* tetragonal CsLiCdTe₂ [I4̄m2]: DD-r²SCANH with spin-orbit coupling theoretical electronic band gap 2.77 eV